First-principles data

We ran RPBE on Mn diffusion along the coincidence interface of Cu(111) with Ti-terminated TiN(111) (matched at 4:3 surface cells, rotated by 30°, TiN strained by -2.4% and -2.4%) (remark: the same calculation in r2SCAN missed its lab check; an idealized interface) and found that its migration barrier of the pair of substitutional Mn and a vacancy on Cu sites (along [-101]) is 0.45 eV and its migration barrier of the pair of substitutional Mn and a vacancy on Cu sites (along [1-21]) is 0.45 eV.
We ran DFT (LDA) on ZrO2:La (Pca2₁, 6.25% cation-site substitution, 1.56% of O sites vacant for charge balance) ((001) film with εxx = εyy = -3% in the film plane, one quasirandom Zr30La2O63 supercell, monodomain, index 1 for the long axis, index 3 for the polarization direction relative to fluorite) (remark: not checked against measurements) and found that its elastic constant C11 is 401 GPa, its elastic constant C22 is 343 GPa, its elastic constant C33 is 391 GPa, its elastic constant C23 is 153 GPa, its elastic constant C13 is 159 GPa and its elastic constant C12 is 191 GPa.
When an O atom (bonded to 1 In and 2 Ga; 3.23 Å from the defect) at interstitial H (charge -1; as a hydroxyl; nearest metals Ga at 2.7 Å, Zn at 2.7 Å, In at 2.9 Å, In at 2.9 Å and In at 3.1 Å) in amorphous In-Ga-Zn oxide (In:Ga:Zn = 2:2:1) is calculated with LAK on r2SCAN geometries (remark: such values missed their lab check; a learned potential made the glass; metals trap two of the electrons, and in HSE06 such forms are almost never as stable as charge +1), the quadrupole coupling C_Q of ¹⁷O is 5.11 MHz.
We ran r2SCAN+rVV10 on one Ar atom in Al3O3N with an amorphous structure (energetically preferred site in one glass model, centered 2.48 Å from the nearest atom of the unperturbed network, closest approach Ar–O at 2.71 Å, guest at rest) (remark: a learned potential made the glass) and found that its Bader charge of Ar is -0.04 e, its largest displacement of an atom of the glass is 0.26 Å and its strain energy of the glass is 0.26 eV.
We ran DFT-r2SCAN on an O vacancy (charge +1) in InGaZnO4 in a low-density amorphous state at 5.24 g/cm³ (remark: not checked against measurements; a learned potential made the glass; such forms are almost never the stable ones; some sites may ionize in a larger cell; some sites aren't minima in HSE06) and found that its standard deviation of the whole ESR pattern from In, Ga and H hyperfine splittings (mean over 34 sites) is 182.1 mT, its standard deviation of the whole ESR pattern from In, Ga and H hyperfine splittings (lowest of 34 sites) is 40.1 mT, its standard deviation of the whole ESR pattern from In, Ga and H hyperfine splittings (highest of 34 sites) is 569.4 mT and its scatter (1σ) of the standard deviation of the whole ESR pattern from In, Ga and H hyperfine splittings (over 34 sites) is 158.3 mT.
We ran ωB97M(2) with measured sublimation enthalpies on the reaction MoO2F2(g) + 3 SiH4(g) → Mo(s) + SiF2(g) + 2 SiH3OH(g) + 2 H2(g) (remark: the same calculation in ωB97M-V missed its lab check) and found that its reaction enthalpy at 298 K is -2.81 eV.
We ran DFT-r2SCAN on an O atom (bonded to 1 In, 1 Ga and 1 Zn; 3.12 Å from the defect) at an O vacancy (charge +2; the missing O was bonded to 1 In and 2 Ga; nearest metals In at 2.1 Å, Ga at 2.6 Å, Ga at 2.7 Å, Zn at 3.2 Å and In at 3.3 Å) in amorphous In-Ga-Zn oxide (In:Ga:Zn = 2:1:1) (remark: such values missed their lab check; a learned potential made the glass) and found that its quadrupole coupling C_Q of ¹⁷O is 5.85 MHz and its field-gradient asymmetry η is 0.64.
We ran CCSD(T)//ωB97X-D3(BJ) on the electron-induced cleavage of a free MnI(CO)2 molecule into neutral MnI(CO), the CO⁺ fragment ion and 2 outgoing electrons (remark: not checked against measurements; spin-contaminated) and found that its thermochemical threshold energy at 0 K is 14.69 eV.
When one Mn atom on free-standing graphene with a divacancy whose 4 rim atoms each carry one H is calculated with r2SCAN+rVV10 (remark: not checked against measurements; a trap on the path costs more to leave; assumes that the spin changes freely), the barrier to pass through the sheet from where it lands is 0.56 eV.
We ran optB88-vdW//rev-vdW-DF2 on the reaction SiH2OC(CH3)(CHC(CH3)(O))* → acac* + SiH2* on Sc/Si-terminated ScSi(010) (axes c < a < b) (acac: acetylacetonate) (remark: not checked against measurements; the program warned about an electronic state) and found that its reaction energy (each species adsorbed separately) is -0.38 eV.
We ran ωB97M-V//ωB97X-D3(BJ) on gaseous B(NMe2) (name: (dimethylamido)boron) and found that its B 2s share of the orbital emptied by vertical ionization is 56 %, its B 2p share of the orbital emptied by vertical ionization is 31 % and its root-mean-square radius of the orbital emptied by vertical ionization is 1.3 Å.
When Ti-doped polar orthorhombic Hf0.5Zr0.5O2 (Pca2₁) with Ti on 6.25% of cation sites ((001) film with εxx = εyy = +1% in the film plane, one quasirandom Hf15Zr15Ti2O64 supercell, monodomain, index 1 for the long axis, index 3 for the polarization direction relative to fluorite) is calculated with DFT-r2SCAN (remark: not checked against measurements), the elastic constant C44 is 84 GPa, the elastic constant C55 is 63 GPa and the elastic constant C66 is 107 GPa.
When a two-atom system of uncharged Be and Pb in free space (lowest-energy state found, μ > 0 for Pb(δ+) polarity) is calculated with scalar-relativistic r2SCAN, the dipole moment (0.45 Å apart) is -0.24 D, the dipole moment (0.5 Å apart) is -0.30 D, the dipole moment (0.6 Å apart) is -1.03 D, the dipole moment (0.7 Å apart) is 0.41 D, the dipole moment (0.8 Å apart) is 0.97 D and the dipole moment (0.9 Å apart) is 1.30 D.
When the band of the O-H stretch of hydrogen-bonded OH bonded to Si (the higher in wavenumber of 2 such; one mode per cell) at the reacting site after the step O-H* + SiPh(OMe)3 → O-SiPh(OMe)2* + MeOH on hydroxylated α-cristobalite SiO2(101) (single silanols, 4.9 OH/nm²) (in-plane cell area of 1.6 nm²) is calculated with rev-vdW-DF2 (remark: such values missed their lab check in r2SCAN+rVV10; the product may have lower forms), the harmonic wavenumber is 3425 cm-1.
We ran transition-state theory on rev-vdW-DF2//r2SCAN+rVV10 on the reaction GeH3SiH3(g) → GeH3* + SiH3* (dissociative adsorption) at two bonded surface atoms (bare Si and bare Si) on otherwise passivated Si(110):H surface (in-plane supercell area of 1.25 nm²) (remark: r2SCAN+rVV10 missed its lab check on barriers; a lower path may exist) and found that its log10 of the rate of crossing the barrier in s⁻¹ (from the gas at 1 Torr, per free site, 400 °C) is 0.2, its log10 of the rate of crossing the barrier in s⁻¹ (from the gas at 1 Torr, per free site, 600 °C) is 0.5, its log10 of the rate of crossing the barrier in s⁻¹ (from the gas at 1 Torr, per free site, 800 °C) is 0.7, its log10 of the rate of crossing the barrier in s⁻¹ (from the gas at 1 Torr, per free site, 1000 °C) is 0.9, its log10 of the rate constant of crossing the barrier in s⁻¹ (from the adsorbed state, 400 °C) is 7.7 and its log10 of the rate constant of crossing the barrier in s⁻¹ (from the adsorbed state, 600 °C) is 8.8.
When an O atom (bonded to 2 In and 2 Ga; 2.50 Å from the defect) at interstitial H (charge -1; as H on metal; nearest metals Ga at 1.7 Å, In at 2.3 Å, Ga at 2.5 Å, In at 2.8 Å and In at 3.1 Å) in amorphous indium-gallium oxide (1:5 In:Ga) is calculated with LAK on r2SCAN geometries (remark: such values missed their lab check; a learned potential made the glass; usually not the lowest form at this charge), the quadrupole coupling C_Q of ¹⁷O is 2.38 MHz.
We ran ωB97M-V/SMD//B3LYP-D4 with no outer waters on coordination of the NO3⁻ anion to [Ni(NO3)(H2O)5]⁺ in water to yield neutral [Ni(NO3)2(H2O)4] and release one H2O (ligand, in any protonation state: nitrate) (remark: this method missed its lab check; the method's mean absolute error on like measurements is 8.1 log units) and found that its log10 of the binding constant at 25 °C is 0.1 and its standard Gibbs energy of reaction at 25 °C is -0.4 kJ/mol.
We ran DFT-r2SCAN on an In atom (with a share of the trapped electrons; neighbours O at 2.09, 2.18, 2.24 and 2.36 Å; nearest metal In at 2.98 Å; 1.72 Å from the defect) at an O vacancy (charge 0; the missing O was bonded to 3 In; nearest metals In at 1.7 Å, In at 1.9 Å, In at 2.6 Å, Ga at 3.4 Å and Ga at 3.5 Å) in amorphous In-Ga oxide (In:Ga = 1:1) (remark: a learned potential made the glass) and found that its gain of s electrons in the atom's sphere (relative to the same atom without the defect) is 0.08.
When an In atom (bonded to 6 O; 3.05 Å from the defect) at interstitial H (charge -1; as H on metal; nearest metals Ga at 1.6 Å, Zn at 2.1 Å, In at 3.1 Å, Zn at 3.2 Å and In at 3.3 Å) in amorphous multicomponent oxide with In, Ga and Zn cations in a mole ratio of 3:1:2 is calculated with DFT-r2SCAN (remark: such values missed their lab check, which had only other elements; a learned potential made the glass; usually not the lowest form at this charge; includes a lasting rearrangement of the glass), the quadrupole coupling C_Q of ¹¹⁵In is 269 MHz and the field-gradient asymmetry η is 0.74.
We ran a mean-field microkinetic model on rev-vdW-DF2 (worse than guessing on published processes) on thermal ALD of Rh on Rh(111) from Rh(EtCp)(cod), then HI, then H2 (doses: 10 Pa for 2 s then 100 Pa for 10 s then 100 Pa for 10 s, with 5 s purges, cod: 1,5-cyclooctadiene) (remark: this model missed its lab check; the model has no sink for the precursor's carbon, so any that stays limits growth; the precursor may go on decomposing, so the real window may end far lower; the film may be impure; by-products leave only because the model's crowding weakens their binding; the window has gaps) and found that its lowest temperature of the ALD window (scanned from 50 to 400 °C) is 275 °C.
When gaseous IrHCl (name: chlorohydridoiridium) is calculated with binary-encounter-Bethe (BEB) theory on Hartree-Fock orbitals with an ωB97M-V threshold (remark: not checked against measurements; Hartree-Fock's electronic state may differ from DFT's), the total electron-impact ionization cross section at 10 eV is 0.107 Å², the total electron-impact ionization cross section at 12 eV is 0.576 Å², the total electron-impact ionization cross section at 15 eV is 1.88 Å², the total electron-impact ionization cross section at 20 eV is 4.31 Å², the total electron-impact ionization cross section at 30 eV is 7.27 Å² and the total electron-impact ionization cross section at 50 eV is 9.48 Å².
We ran RPBE ΔSCF on r2SCAN+rVV10 geometries on a C atom (bonded to 3 C) of gaseous 1-methylcyclopentadiene (MeCpH) (molecule in isolation) and found that its core-level C 1s binding energy (from the vacuum level, calibrated to one measured line) is 289.99 eV and its core-level C 1s binding-energy shift (relative to C bonded to 4 H in gaseous CH4) is -0.85 eV.
We ran HSE06-D3(BJ)//r2SCAN+rVV10 on the reaction As2(g) → As2* (adsorption of a growth species) on H-covered 2×2 InP(001) surface (one H per dimer, 1.39 nm² cell) (remark: not checked against measurements) and found that its adsorption energy (negative if bound) is -1.23 eV.
When a Ga atom (bonded to 4 N at 1.93 to 2.02 Å; 1.6 Å into the GaN from the interface at the N face (000-1) of GaN) in a stack of HfO2-covered GaN(0001) is calculated with DFT-HSE06 (remark: one small model of the interface), the intrinsic-atomic-orbital (IAO) charge of Ga (ground state) is 0.82 e.
When antipolar orthorhombic Pbca HfO2 (coherent with the (011) plane of the polar phase at +2% biaxial strain, in its own most stable orientation) is calculated with DFT-PBEsol (remark: not checked against measurements), the energy relative to the polar Pca21 film is -5.4 meV per formula unit.
When the abstraction RhCl(PF3)2(g) + CH3(g) → Rh(PF3)2(g) + CH3Cl(g) is calculated with ωB97M-V//ωB97X-D3(BJ), the Eckart tunneling factor at the highest transition state (100 °C) is 1.3, the Eckart tunneling factor at the highest transition state (200 °C) is 1.2, the Eckart tunneling factor at the highest transition state (300 °C) is 1.1 and the Eckart tunneling factor at the highest transition state (400 °C) is 1.1.
When fluorine interstitial at the coincident-site interface joining the tetragonal polymorph of WSi2(110) to the N-terminated TiN(111) face (energetically preferred site, 0.71 nm² of interface per solute atom, 4:9 surface cells matched at 0.2°, mismatch strain of 1.2% and 0.4% taken up by TiN) is calculated with DFT-r2SCAN (remark: an idealized interface, with no sites tried inside the TiN), the shortest F-Si distance from the solute is 1.78 Å, the shortest F-N distance from the solute is 2.39 Å, the Bader charge of the F solute is -0.97 e and the Voronoi volume of the F solute is 12.5 Å³.
When W on Zr's site in free-standing monolayer 1T-ZrSe2 is calculated with DFT-HSE06 (remark: such sites, shapes and spins missed their lab check), the net spin moment (charge +2) is 0.0 μB, the distance from the W atom to its nearest neighbour, Se (charge +2) is 2.34 Å, the Bader charge of the W atom (charge +2) is 1.61 e, the net spin moment (charge +1) is 1 μB, the net spin moment (charge 0) is 2 μB and the distance from the W atom to its nearest neighbour, Se (charge 0) is 2.58 Å.
We ran ωB97M-V//ωB97X-D3(BJ) on the gas-phase dissociative ionization e⁻ + InCl(NEt2) → InCl + NEt2⁺ (rearranged) + 2 e⁻ (remark: not checked against measurements) and found that its thermochemical threshold energy at 0 K is 5.63 eV.
We ran r2SCAN+rVV10 on an unsupported 12-cation-layer (101) slab cleaved from ferroelectric o-Hf0.5Zr0.5O2 (Pca21) (c-axis polarization, plane-by-plane Hf/Zr alternation, 1 extra F⁻ on the + surface and as many F in place of O on the − surface per 37 Å² cell) (remark: not checked against measurements) and found that its mean bond length in cation layer 1 (counted from the polarization's positive face) is 2.065 Å, its mean bond length in cation layer 2 (counted from the polarization's positive face) is 2.162 Å, its mean bond length in cation layer 3 (counted from the polarization's positive face) is 2.152 Å, its mean bond length in cation layer 4 (counted from the polarization's positive face) is 2.143 Å, its mean bond length in cation layer 5 (counted from the polarization's positive face) is 2.141 Å and its mean bond length in cation layer 6 (counted from the polarization's positive face) is 2.140 Å.
When the dissociation of gaseous CH3CF=CH2 into CH2CFCH2 and H (parent molecule: 2-fluoropropene) is calculated with ωB97M-V//ωB97X-D3(BJ) (remark: not checked against measurements), the bond dissociation energy at 0 K is 3.78 eV.
We ran DFT-r2SCAN on a carbon–hydrogen defect pair (C_Si–H_i) in β-Si3N4 (charge -1, Cs symmetry, atom: the defect's C, with 1 H and 3 N as neighbours) (remark: the defect has a further local mode, which wasn't calculated) and found that its single-atom (Einstein) wavenumber (stiffest axis, with all other atoms held) is 1100 cm-1, its single-atom (Einstein) wavenumber (middle axis, with all other atoms held) is 877 cm-1 and its single-atom (Einstein) wavenumber (softest axis, with all other atoms held) is 716 cm-1.